Relaxed structures from a DFT study of the reaction Pt(MeCp)Me3 → C9H15Pt* + H* (dissociative adsorption) on bare Pt(111)

They can include metastable forms and reference structures, such as a clean host or a free molecule. Learned potentials proposed many of the starting structures, and made any amorphous part.

A slab (C9H16Pt65), relaxed in r2SCAN+rVV10 with the first 32 atoms held:
90
Lattice="11.1024 0 0 -5.5512 9.615 0 0 0 27.5" pbc="T T F"
Pt 0 1.603 6
Pt 2.776 1.603 6
Pt 5.551 1.603 6
Pt 8.327 1.603 6
Pt -1.388 4.006 6
Pt 1.388 4.006 6
Pt 4.163 4.006 6
Pt 6.939 4.006 6
Pt -2.776 6.41 6
Pt 0 6.41 6
Pt 2.776 6.41 6
Pt 5.551 6.41 6
Pt -4.163 8.814 6
Pt -1.388 8.814 6
Pt 1.388 8.814 6
Pt 4.163 8.814 6
Pt 1.388 0.801 8.266
Pt 4.163 0.801 8.266
Pt 6.939 0.801 8.266
Pt 9.715 0.801 8.266
Pt 0 3.205 8.266
Pt 2.776 3.205 8.266
Pt 5.551 3.205 8.266
Pt 8.327 3.205 8.266
Pt -1.388 5.609 8.266
Pt 1.388 5.609 8.266
Pt 4.163 5.609 8.266
Pt 6.939 5.609 8.266
Pt -2.776 8.012 8.266
Pt 0 8.012 8.266
Pt 2.776 8.012 8.266
Pt 5.551 8.012 8.266
Pt 2.774 0 10.511
Pt 8.33 0.004 10.508
Pt 11.099 0.001 10.505
Pt -1.386 2.42 10.534
Pt 1.389 2.405 10.51
Pt 4.161 2.407 10.511
Pt 6.934 2.401 10.503
Pt -2.767 4.8 10.532
Pt -0.014 4.801 10.538
Pt 2.77 4.813 10.506
Pt 5.544 4.815 10.499
Pt -1.387 7.214 10.508
Pt 1.391 7.212 10.503
Pt 4.16 7.216 10.51
Pt 6.938 7.21 10.507
Pt 0.001 9.613 10.51
Pt 0.013 1.588 12.785
Pt 2.776 1.603 12.798
Pt 5.539 1.599 12.794
Pt 8.314 1.591 12.78
Pt 1.41 4.01 12.789
Pt 4.156 4.01 12.797
Pt 6.9 4.005 12.764
Pt -2.785 6.429 12.779
Pt 0.017 6.434 12.781
Pt 2.776 6.417 12.798
Pt 5.54 6.418 12.794
Pt -4.166 8.818 12.797
Pt -1.39 8.822 12.799
Pt 1.386 8.817 12.796
Pt 4.163 8.816 12.8
Pt -1.38 4.014 12.907
C -1.444 4.056 15.105
H -0.369 3.918 15.24
H 5.962 6.141 15.32
H 8.904 1.938 15.399
C 8.705 3 15.471
C -2.104 5.306 15.517
H -1.647 6.285 15.477
C 7.493 3.596 15.855
C 7.672 5.034 15.898
H 6.569 3.077 16.065
C 6.61 6.024 16.204
H 7.03 7.004 16.43
H 5.977 5.696 17.031
Pt -2.009 4.071 17.509
H 0.298 5.154 17.942
H -0.45 2.071 18.068
C -0.629 5.206 18.518
H 8.988 1.675 18.566
C -1.342 2.446 18.574
H -0.973 6.24 18.558
H 6.996 3.831 19
H 7.58 5.527 19.034
C 7.867 4.477 19.096
H -0.451 4.84 19.527
H -1.091 2.7 19.604
H 8.376 4.283 20.038

A slab (C9H16Pt65), relaxed in r2SCAN+rVV10 with the first 32 atoms held:
90
Lattice="11.1024 0 0 -5.5512 9.615 0 0 0 27.5" pbc="T T F"
Pt 0 1.603 6
Pt 2.776 1.603 6
Pt 5.551 1.603 6
Pt 8.327 1.603 6
Pt -1.388 4.006 6
Pt 1.388 4.006 6
Pt 4.163 4.006 6
Pt 6.939 4.006 6
Pt -2.776 6.41 6
Pt 0 6.41 6
Pt 2.776 6.41 6
Pt 5.551 6.41 6
Pt -4.163 8.814 6
Pt -1.388 8.814 6
Pt 1.388 8.814 6
Pt 4.163 8.814 6
Pt 1.388 0.801 8.266
Pt 4.163 0.801 8.266
Pt 6.939 0.801 8.266
Pt 9.715 0.801 8.266
Pt 0 3.205 8.266
Pt 2.776 3.205 8.266
Pt 5.551 3.205 8.266
Pt 8.327 3.205 8.266
Pt -1.388 5.609 8.266
Pt 1.388 5.609 8.266
Pt 4.163 5.609 8.266
Pt 6.939 5.609 8.266
Pt -2.776 8.012 8.266
Pt 0 8.012 8.266
Pt 2.776 8.012 8.266
Pt 5.551 8.012 8.266
Pt 0.004 0 10.505
Pt 8.338 0.005 10.503
Pt -1.388 2.434 10.548
Pt 1.388 2.401 10.51
Pt 4.163 2.401 10.51
Pt 6.938 2.396 10.499
Pt -2.773 4.81 10.536
Pt -0.008 4.801 10.527
Pt 2.773 4.812 10.505
Pt 5.544 4.808 10.498
Pt -4.136 7.194 10.545
Pt -1.398 7.203 10.531
Pt 1.395 7.214 10.493
Pt 4.173 7.218 10.501
Pt -2.774 9.613 10.509
Pt 0.002 9.606 10.506
Pt 0.013 1.591 12.796
Pt 2.778 1.598 12.798
Pt 5.547 1.592 12.793
Pt 8.326 1.586 12.785
Pt 1.41 4.002 12.788
Pt 4.157 4 12.794
Pt 6.901 3.985 12.757
Pt 0.052 6.436 12.756
Pt 2.787 6.413 12.793
Pt 5.534 6.412 12.775
Pt -4.156 8.816 12.792
Pt -1.378 8.823 12.793
Pt 1.4 8.819 12.792
Pt 4.173 8.817 12.796
Pt -1.38 4.008 12.903
Pt -2.76 6.403 12.93
C -1.62 4.538 14.966
C -2.317 5.869 15.043
H -0.558 4.493 15.226
H 5.767 6.74 15.165
H -1.733 6.763 15.256
H 8.696 2.495 15.564
C 8.54 3.565 15.551
C 7.519 5.646 15.721
C 7.33 4.231 15.846
C 6.485 6.675 16.003
H -4.174 7.666 16.11
H 6.412 3.753 16.16
H 5.912 6.431 16.899
Pt -2.209 4.765 17.445
H -0.1 3.298 17.935
H -0.143 6.215 17.982
H -1.622 7.179 18.261
C -1.139 6.215 18.432
H 9.536 2.46 18.505
C -1.041 3.416 18.479
H 6.734 4.404 18.779
C 7.591 5.044 18.987
H 7.287 6.091 19.028
H -0.831 3.753 19.493
H -1.052 6.035 19.503
H 8.061 4.754 19.925

A slab (C9H16Pt65), relaxed in r2SCAN+rVV10 with the first 32 atoms held:
90
Lattice="11.1024 0 0 -5.5512 9.615 0 0 0 27.5" pbc="T T F"
Pt 0 1.602 6
Pt 2.776 1.602 6
Pt 5.551 1.602 6
Pt 8.327 1.602 6
Pt -1.388 4.006 6
Pt 1.388 4.006 6
Pt 4.163 4.006 6
Pt 6.939 4.006 6
Pt -2.776 6.41 6
Pt 0 6.41 6
Pt 2.776 6.41 6
Pt 5.551 6.41 6
Pt -4.163 8.814 6
Pt -1.388 8.814 6
Pt 1.388 8.814 6
Pt 4.163 8.814 6
Pt 1.388 0.801 8.266
Pt 4.163 0.801 8.266
Pt 6.939 0.801 8.266
Pt 9.715 0.801 8.266
Pt 0 3.205 8.266
Pt 2.776 3.205 8.266
Pt 5.551 3.205 8.266
Pt 8.327 3.205 8.266
Pt -1.388 5.609 8.266
Pt 1.388 5.609 8.266
Pt 4.163 5.609 8.266
Pt 6.939 5.609 8.266
Pt -2.776 8.012 8.266
Pt 0 8.012 8.266
Pt 2.776 8.012 8.266
Pt 5.551 8.012 8.266
Pt 5.55 0.015 10.537
Pt 8.325 -0.001 10.509
Pt 11.1 0.003 10.511
Pt 1.386 2.408 10.504
Pt 4.174 2.395 10.532
Pt 6.925 2.4 10.53
Pt 9.71 2.407 10.507
Pt -2.767 4.81 10.498
Pt 0.002 4.81 10.51
Pt 2.775 4.804 10.508
Pt 5.549 4.812 10.506
Pt -4.163 7.212 10.51
Pt -1.383 7.214 10.505
Pt 1.384 7.211 10.503
Pt 4.158 7.212 10.509
Pt -2.779 9.612 10.507
Pt -0.003 1.605 12.796
Pt 2.743 1.599 12.776
Pt 8.343 1.609 12.779
Pt -1.382 4.014 12.797
Pt 1.38 4.01 12.799
Pt 4.148 4.024 12.78
Pt 6.958 4.038 12.763
Pt -2.775 6.416 12.796
Pt -0.001 6.409 12.797
Pt 2.771 6.414 12.797
Pt 5.548 6.425 12.791
Pt -4.171 8.815 12.798
Pt -1.404 8.796 12.787
Pt 1.393 8.795 12.784
Pt 4.163 8.815 12.798
Pt 5.541 1.6 12.902
C 5.518 1.672 15.094
H 5.087 0.676 15.224
H 7.722 1.244 15.42
H 3.696 2.979 15.444
H 5.623 5.917 15.354
C 6.906 1.953 15.487
C 4.772 2.875 15.501
C 7.002 3.294 15.887
C 5.672 3.874 15.908
H 7.915 3.823 16.119
C 5.356 5.29 16.219
H 4.291 5.429 16.404
H 5.927 5.654 17.076
Pt 5.743 2.136 17.502
H 3.648 0.685 17.934
H 1.113 9.375 17.994
H 3.307 2.359 18.445
C 4.037 1.55 18.478
C 6.749 0.691 18.56
H 7.801 0.971 18.638
H 7.022 3.794 19.018
C 6.026 3.364 19.115
H 5.264 4.142 19.081
H 4.226 1.27 19.513
H 6.336 0.544 19.557
H 5.949 2.804 20.044

A slab (C9H16Pt65), relaxed in r2SCAN+rVV10 with the first 32 atoms held:
90
Lattice="11.1024 0 0 -5.5512 9.615 0 0 0 27.5" pbc="T T F"
Pt 0 1.603 6
Pt 2.776 1.603 6
Pt 5.551 1.603 6
Pt 8.327 1.603 6
Pt -1.388 4.006 6
Pt 1.388 4.006 6
Pt 4.163 4.006 6
Pt 6.939 4.006 6
Pt -2.776 6.41 6
Pt 0 6.41 6
Pt 2.776 6.41 6
Pt 5.551 6.41 6
Pt -4.163 8.814 6
Pt -1.388 8.814 6
Pt 1.388 8.814 6
Pt 4.163 8.814 6
Pt 1.388 0.801 8.266
Pt 4.163 0.801 8.266
Pt 6.939 0.801 8.266
Pt 9.715 0.801 8.266
Pt 0 3.205 8.266
Pt 2.776 3.205 8.266
Pt 5.551 3.205 8.266
Pt 8.327 3.205 8.266
Pt -1.388 5.609 8.266
Pt 1.388 5.609 8.266
Pt 4.163 5.609 8.266
Pt 6.939 5.609 8.266
Pt -2.776 8.012 8.266
Pt 0 8.012 8.266
Pt 2.776 8.012 8.266
Pt 5.551 8.012 8.266
Pt -1.385 2.412 10.514
Pt 1.383 2.399 10.503
Pt 4.162 2.408 10.518
Pt 6.942 2.408 10.516
Pt -0.005 4.811 10.515
Pt 2.786 4.797 10.523
Pt 8.319 4.798 10.541
Pt -1.391 7.199 10.512
Pt 1.378 7.197 10.503
Pt 4.176 7.199 10.532
Pt 6.937 7.191 10.542
Pt -2.776 9.603 10.497
Pt 0.001 9.608 10.495
Pt 2.775 9.603 10.498
Pt 5.55 9.608 10.505
Pt 5.552 4.808 10.571
Pt 5.554 1.55 12.771
Pt 0.001 1.579 12.802
Pt 2.751 1.571 12.784
Pt 8.35 1.564 12.786
Pt -1.362 3.947 12.84
Pt 1.38 3.981 12.786
Pt 6.965 3.965 12.85
Pt -2.782 6.442 12.827
Pt 0.035 6.425 12.84
Pt 2.752 6.421 12.783
Pt -4.161 8.819 12.793
Pt -1.389 8.822 12.792
Pt 1.393 8.8 12.797
Pt 4.157 8.816 12.794
Pt 4.111 3.982 12.851
Pt 5.545 6.441 12.911
H -1.383 5.597 13.692
C 5.532 6.241 14.987
C 4.354 3.938 15.138
C 6.7 3.931 15.138
C 5.53 4.799 15.148
H 3.353 4.296 15.359
H 7.702 4.281 15.362
H 4.627 6.726 15.351
H 6.435 6.724 15.36
C 4.819 2.591 15.457
C 6.226 2.586 15.456
H 4.179 1.728 15.576
H 6.86 1.72 15.578
Pt 5.525 3.767 17.325
H 6.442 6.041 18.205
H 4.661 6.067 18.195
H 3.151 3.44 18.276
H 7.88 3.361 18.297
H 4.11 1.952 18.544
C 5.541 5.478 18.461
H 6.866 1.91 18.566
C 4.109 3.04 18.611
C 6.906 2.997 18.627
H 5.532 5.276 19.531
H 6.711 3.324 19.646
H 4.306 3.352 19.635

A slab (C9H16Pt65), relaxed in r2SCAN+rVV10 with the first 32 atoms held:
90
Lattice="11.1024 0 0 -5.5512 9.615 0 0 0 27.5" pbc="T T F"
Pt 0 1.603 6
Pt 2.776 1.603 6
Pt 5.551 1.603 6
Pt 8.327 1.603 6
Pt -1.388 4.006 6
Pt 1.388 4.006 6
Pt 4.163 4.006 6
Pt 6.939 4.006 6
Pt -2.776 6.41 6
Pt 0 6.41 6
Pt 2.776 6.41 6
Pt 5.551 6.41 6
Pt -4.163 8.814 6
Pt -1.388 8.814 6
Pt 1.388 8.814 6
Pt 4.163 8.814 6
Pt 1.388 0.801 8.266
Pt 4.163 0.801 8.266
Pt 6.939 0.801 8.266
Pt 9.715 0.801 8.266
Pt 0 3.205 8.266
Pt 2.776 3.205 8.266
Pt 5.551 3.205 8.266
Pt 8.327 3.205 8.266
Pt -1.388 5.609 8.266
Pt 1.388 5.609 8.266
Pt 4.163 5.609 8.266
Pt 6.939 5.609 8.266
Pt -2.776 8.012 8.266
Pt 0 8.012 8.266
Pt 2.776 8.012 8.266
Pt 5.551 8.012 8.266
Pt -1.385 2.412 10.514
Pt 1.383 2.399 10.504
Pt 4.162 2.41 10.518
Pt 6.942 2.409 10.516
Pt -0.005 4.811 10.516
Pt 2.786 4.798 10.522
Pt 8.319 4.798 10.542
Pt -1.391 7.199 10.512
Pt 1.378 7.197 10.504
Pt 4.175 7.199 10.531
Pt 6.938 7.192 10.541
Pt -2.774 9.604 10.497
Pt 0.001 9.609 10.495
Pt 2.774 9.603 10.498
Pt 5.551 9.608 10.505
Pt 5.552 4.808 10.57
Pt 0.002 1.58 12.801
Pt 2.752 1.573 12.785
Pt 5.555 1.551 12.771
Pt 8.349 1.566 12.786
Pt -1.362 3.948 12.84
Pt 1.381 3.981 12.787
Pt -2.783 6.442 12.826
Pt 0.035 6.426 12.841
Pt 2.753 6.422 12.783
Pt -4.16 8.821 12.792
Pt -1.389 8.824 12.792
Pt 1.393 8.801 12.797
Pt 4.157 8.817 12.793
Pt 4.112 3.984 12.852
Pt 6.965 3.964 12.852
Pt 5.545 6.441 12.908
H -1.38 5.597 13.692
C 5.536 6.246 14.984
C 4.354 3.947 15.148
C 6.7 3.934 15.137
C 5.531 4.804 15.148
H 3.354 4.307 15.366
H 7.702 4.282 15.362
H 4.634 6.735 15.35
H 6.442 6.728 15.353
C 4.817 2.6 15.47
C 6.223 2.592 15.466
H 4.175 1.739 15.595
H 6.856 1.726 15.592
Pt 5.529 3.786 17.329
H 6.396 6.112 18.112
H 3.15 3.258 18.159
H 4.619 6.051 18.239
H 7.874 3.458 18.364
C 5.546 5.51 18.443
H 6.926 1.948 18.529
C 6.908 3.031 18.642
C 4.118 3.056 18.622
H 4.267 1.982 18.732
H 5.629 5.323 19.513
H 4.179 3.546 19.591
H 6.664 3.297 19.668

A slab (C9H16Pt65), relaxed in r2SCAN+rVV10 with the first 32 atoms held:
90
Lattice="11.1024 0 0 -5.5512 9.615 0 0 0 27.5" pbc="T T F"
Pt 0 1.603 6
Pt 2.776 1.603 6
Pt 5.551 1.603 6
Pt 8.327 1.603 6
Pt -1.388 4.006 6
Pt 1.388 4.006 6
Pt 4.163 4.006 6
Pt 6.939 4.006 6
Pt -2.776 6.41 6
Pt 0 6.41 6
Pt 2.776 6.41 6
Pt 5.551 6.41 6
Pt -4.163 8.814 6
Pt -1.388 8.814 6
Pt 1.388 8.814 6
Pt 4.163 8.814 6
Pt 1.388 0.801 8.266
Pt 4.163 0.801 8.266
Pt 6.939 0.801 8.266
Pt 9.715 0.801 8.266
Pt 0 3.205 8.266
Pt 2.776 3.205 8.266
Pt 5.551 3.205 8.266
Pt 8.327 3.205 8.266
Pt -1.388 5.609 8.266
Pt 1.388 5.609 8.266
Pt 4.163 5.609 8.266
Pt 6.939 5.609 8.266
Pt -2.776 8.012 8.266
Pt 0 8.012 8.266
Pt 2.776 8.012 8.266
Pt 5.551 8.012 8.266
Pt 5.551 0.009 10.498
Pt -1.39 2.409 10.5
Pt 1.397 2.406 10.5
Pt 4.173 2.409 10.494
Pt 6.935 2.429 10.51
Pt 0.002 4.81 10.507
Pt 2.786 4.812 10.5
Pt 5.56 4.83 10.542
Pt 8.32 4.815 10.525
Pt -1.399 7.207 10.518
Pt 1.385 7.217 10.499
Pt 4.176 7.219 10.545
Pt -2.783 9.606 10.521
Pt 2.783 9.613 10.514
Pt 5.555 9.605 10.534
Pt -4.165 7.214 10.571
Pt 0.015 1.637 12.758
Pt 2.812 1.623 12.784
Pt 5.56 1.61 12.797
Pt 8.311 1.611 12.777
Pt -1.341 3.996 12.8
Pt 1.404 4.018 12.797
Pt 4.16 3.993 12.789
Pt 0.023 6.417 12.798
Pt 2.746 6.397 12.781
Pt -1.353 8.814 12.797
Pt 1.361 8.819 12.797
Pt 4.109 8.833 12.847
Pt 6.944 3.979 12.871
Pt -2.716 6.407 12.86
Pt 5.519 6.387 12.908
Pt -4.098 8.835 12.86
H 7.917 5.048 13.857
C 5.46 6.599 14.983
C 5.501 8.042 15.127
C -4.401 8.875 15.116
C 4.351 8.934 15.127
H 4.533 6.15 15.335
C 0.711 0.618 15.437
C 10.407 0.655 15.439
H 6.338 6.093 15.378
H -3.416 8.491 15.365
H 3.343 8.607 15.358
H 1.37 1.466 15.559
H 9.793 1.536 15.559
Pt 5.534 9.085 17.311
H 6.402 6.777 18.141
H 3.145 9.454 18.199
H 4.624 6.831 18.258
H 1.434 1.309 18.44
H -3.239 9.364 18.392
C 5.547 7.38 18.457
C 1.362 0.236 18.615
C 9.655 0.194 18.58
H 9.693 1.283 18.556
H 5.624 7.588 19.524
H 1.078 0.042 19.647
H 4.258 9.449 19.595

A slab (C9H16Pt65), relaxed in r2SCAN+rVV10 with the first 32 atoms held:
90
Lattice="11.1024 0 0 -5.5512 9.615 0 0 0 27.5" pbc="T T F"
Pt 0 1.602 6
Pt 2.776 1.602 6
Pt 5.551 1.602 6
Pt 8.327 1.602 6
Pt -1.388 4.006 6
Pt 1.388 4.006 6
Pt 4.163 4.006 6
Pt 6.939 4.006 6
Pt -2.776 6.41 6
Pt 0 6.41 6
Pt 2.776 6.41 6
Pt 5.551 6.41 6
Pt -4.163 8.814 6
Pt -1.388 8.814 6
Pt 1.388 8.814 6
Pt 4.163 8.814 6
Pt 1.388 0.801 8.266
Pt 4.163 0.801 8.266
Pt 6.939 0.801 8.266
Pt 9.715 0.801 8.266
Pt 0 3.205 8.266
Pt 2.776 3.205 8.266
Pt 5.551 3.205 8.266
Pt 8.327 3.205 8.266
Pt -1.388 5.609 8.266
Pt 1.388 5.609 8.266
Pt 4.163 5.609 8.266
Pt 6.939 5.609 8.266
Pt -2.776 8.012 8.266
Pt 0 8.012 8.266
Pt 2.776 8.012 8.266
Pt 5.551 8.012 8.266
Pt 5.551 0.024 10.507
Pt -1.392 2.41 10.498
Pt 1.392 2.41 10.497
Pt 4.173 2.414 10.513
Pt 6.929 2.414 10.513
Pt 0 4.813 10.505
Pt 2.79 4.807 10.509
Pt 5.551 4.827 10.543
Pt 8.311 4.807 10.509
Pt -1.387 7.218 10.501
Pt 1.387 7.218 10.501
Pt -2.785 9.61 10.517
Pt 2.784 9.61 10.517
Pt 5.551 9.609 10.536
Pt 4.172 7.218 10.553
Pt 6.93 7.219 10.553
Pt 2.775 1.621 12.777
Pt 5.551 1.57 12.847
Pt 8.327 1.62 12.777
Pt -0.001 1.651 12.761
Pt -1.383 4.026 12.798
Pt 1.382 4.026 12.797
Pt 4.12 4.025 12.835
Pt 6.982 4.025 12.835
Pt -2.734 6.405 12.784
Pt -0.001 6.414 12.803
Pt 2.733 6.405 12.784
Pt -1.36 8.815 12.797
Pt 1.359 8.815 12.797
Pt 5.551 6.405 12.904
Pt -4.105 8.835 12.856
Pt 4.102 8.834 12.854
H 5.551 3.206 13.691
C 5.55 6.591 14.981
C 5.548 8.033 15.132
C -4.379 8.897 15.122
C 4.373 8.894 15.132
H 4.646 6.107 15.348
H 6.455 6.109 15.348
C 0.699 0.629 15.444
C 10.395 0.626 15.449
H -3.382 8.542 15.362
H 3.375 8.538 15.368
H 1.335 1.494 15.564
H 9.757 1.49 15.573
Pt 5.559 9.075 17.317
H 4.744 6.745 18.139
H -3.166 9.611 18.156
H 6.518 6.845 18.271
H 9.619 1.264 18.447
H 3.219 9.302 18.392
C 5.579 7.37 18.462
C 1.412 0.231 18.591
C 9.71 0.192 18.619
H 1.275 1.311 18.645
H 5.489 7.574 19.528
H -4.221 9.406 19.583
H 9.996 0 19.652
